formula & symmetry & functional & result \\
\hline
Pd₃Cu₂Au₂ & C2/m, #12 & r2SCAN & worst-axis resistivity scaling figure of merit ρ_0 × λ 14.7 ×10⁻¹⁶ Ω m² \\
Ni₉O₁₀ & P-1, #2 & r2SCAN+U & bulk/shear modulus ratio 1.93; longitudinal sound velocity v_L 7.06 km/s; transverse acoustic velocity 3.91 km/s; average acoustic velocity 4.36 km/s; Debye temperature T_D 614 K; minimal lattice thermal conductivity (k_min) 1.9 W/(m K) \\